{"formula": "cubic C1 Ge3 Si4", "sg": "P-43m", "xc": "GFN1-xTB (tight binding)", "density of states within about 0.4 eV of the Fermi energy [states/eV per atom]": 0.169, "ΔH_mix relative to SiC (F-43m) and SiGe (F-43m) [meV/atom]": 138.3}
{"formula": "HfMoCo4", "sg": "F-43m", "case": "neutral Co-on-Mo antisite, 24-atom cell", "xc": "GGA-PBE", "density of states within about 0.4 eV of the Fermi energy [states/eV per atom]": 1.524, "spin polarization near EF [%]": -19.32, "net spin magnetisation per cell [μB]": 12.76, "largest local spin magnetic moment μ_spin [μB]": 1.534}
{"formula": "trigonal Ag3 Zn7", "sg": "P3m1", "case": "substitutional tin impurity at the zinc site (site 6 of 7), 14.3% Sn", "xc": "revPBE", "remark": "doubtful", "density of states within about 0.4 eV of the Fermi energy [states/eV per atom]": 0.273}
{"formula": "orthorhombic Mo1 Re1 S2 Te2", "sg": "Imm2", "xc": "r2SCAN meta-GGA", "density of states within about 0.4 eV of the Fermi energy [states/eV per atom]": 0.383}
{"formula": "AuMn", "sg": "Pm-3m", "measured": "AuMn (body-centred tetragonal, c/a < 1, P4/mmm): ordered moment 4.2 μB (for Mn)", "xc": "r2SCAN meta-GGA", "density of states within about 0.4 eV of the Fermi energy [states/eV per atom]": 0.432, "largest local spin magnetic moment μ_spin [μB]": 4.097}
{"formula": "A15 Mo3Ir", "case": "substitutional gold impurity at the iridium site, 1 in 8", "xc": "rSCAN", "density of states within about 0.4 eV of the Fermi energy [states/eV per atom]": 1.025}
{"formula": "monoclinic Hf4 Ir1 Si8 Ti2 Zr1", "sg": "Pm", "xc": "optB88-vdW", "density of states within about 0.4 eV of the Fermi energy [states/eV per atom]": 0.434}
{"formula": "Hf1 Se8 Ta2 Zr1", "case": "two-dimensional crystal", "xc": "GGA-PBE", "remark": "doubtful", "density of states within about 0.4 eV of the Fermi energy [states/eV per atom]": 0.405}
{"formula": "trigonal Cu2 Hf1 P2", "sg": "P-3m1", "case": "neutral hafnium vacancy, 30-atom cell", "xc": "r2SCAN meta-GGA", "density of states within about 0.4 eV of the Fermi energy [states/eV per atom]": 0.310}
{"formula": "tetragonal C1 N2 Ti3", "sg": "I4/mmm", "case": "neutral carbon vacancy, 30-atom cell", "xc": "GGA-PBEsol", "density of states within about 0.4 eV of the Fermi energy [states/eV per atom]": 0.382}
{"formula": "tetragonal Se1 Ta2", "sg": "P4/nmm", "case": "substitutional hafnium impurity at the tantalum site (8-fold site), 1 in 16", "xc": "vdW-DF-C09", "density of states within about 0.4 eV of the Fermi energy [states/eV per atom]": 0.480}
{"formula": "Se2 V1", "case": "two-dimensional crystal", "xc": "GGA-PBE", "density of states within about 0.4 eV of the Fermi energy [states/eV per atom]": 0.587}
{"formula": "hexagonal Ga2 Y1", "sg": "P6/mmm", "case": "neutral gallium self-interstitial, 24-atom cell", "xc": "DFT-LDA", "density of states within about 0.4 eV of the Fermi energy [states/eV per atom]": 0.344}
{"formula": "trigonal La1 Y1", "sg": "P3m1", "xc": "GGA-PBE", "density of states within about 0.4 eV of the Fermi energy [states/eV per atom]": 1.572}
{"formula": "trigonal Al10 Cr1 W1", "sg": "P312", "xc": "GGA-PBE", "density of states within about 0.4 eV of the Fermi energy [states/eV per atom]": 0.251}
{"formula": "tetragonal Al4 Ni1 Pt1", "sg": "I422", "case": "substitutional silver impurity at the nickel site, 12.5% Ag", "xc": "GGA-PBE", "density of states within about 0.4 eV of the Fermi energy [states/eV per atom]": 0.420}
{"formula": "hexagonal Al1 Hf4 N3", "sg": "P63/mmc", "case": "neutral aluminum vacancy, 48-atom cell", "xc": "GGA-PBE", "density of states within about 0.4 eV of the Fermi energy [states/eV per atom]": 0.317}
{"formula": "cubic Ag3 Cd1", "sg": "Pm-3m", "xc": "SCAN", "remark": "doubtful", "density of states within about 0.4 eV of the Fermi energy [states/eV per atom]": 0.247}
{"formula": "cubic Al1 C1 Ti3", "sg": "Pm-3m", "case": "substitutional lead impurity at the aluminum site, 25% Pb", "xc": "r2SCAN meta-GGA", "density of states within about 0.4 eV of the Fermi energy [states/eV per atom]": 0.757}
{"formula": "monoclinic Co1 Ge4 Ni2 Ru1", "sg": "Pm", "xc": "r2SCAN meta-GGA", "density of states within about 0.4 eV of the Fermi energy [states/eV per atom]": 0.382}
{"formula": "NaBiH6", "sg": "R-3", "xc": "PBE+D3", "density of states within about 0.4 eV of the Fermi energy [states/eV per atom]": 0.066}
{"formula": "NaCd3", "sg": "Fm-3m", "xc": "r2SCAN+D4", "density of states within about 0.4 eV of the Fermi energy [states/eV per atom]": 0.291}
{"formula": "D022 TaAl3", "sg": "I4/mmm", "xc": "GGA-PBE", "density of states within about 0.4 eV of the Fermi energy [states/eV per atom]": 0.198}
{"formula": "monoclinic Ga4 S1 Se2 Te3", "sg": "Cm", "xc": "DFT-LDA", "density of states within about 0.4 eV of the Fermi energy [states/eV per atom]": 0.260}